Computed values

DFT (LDA) gives V_C^0 in Si2CGe in P-4m2 (under -1% of biaxial strain in the (001) plane (on the ordered crystal's own axes), 32-atom cell) a density of states within about 0.4 eV of the Fermi level of 0.254 states/eV per atom.
rev-vdW-DF2 gives a neutral W vacancy in TaWTe4 in P-6m2 (24-atom cell) a density of states within about 0.4 eV of the Fermi level of 0.698 states/eV per atom.
DFT-PBEsol gives V_N^0 (site 3 of 4) in ordered Hf0.25Zr0.5Ti0.25N in Pmm2 (32-atom cell) a density of states within about 0.4 eV of the Fermi level of 0.368 states/eV per atom.
MS2 predicts that Fe2CoNiB4 in Pm has a density of states within about 0.4 eV of the Fermi level of 0.417 states/eV per atom, a spin polarisation near the Fermi level of -24.66 % and a largest spin moment on one atom of 1.031 μB.